Calculated properties

## rearranged form of bare monoclinic HfO2(001), then modified (O replaced by 2 Br: 0.9 per nm²), recoil ejection of HfBr from the surface, kick along the outward normal to the group HfBr as a whole with ligands that it shared with its neighbours, which has 5 Hf-O and 2 Br-Hf bonds to the surface and whose Hf lies 1.92 Å below the highest atom, 1.06 nm² cell at 0 K
RPBE on r2SCAN geometries results
remark: not checked against measurements
unrelaxed removal energy of neutral HfBr (all atoms fixed): 19.01 eV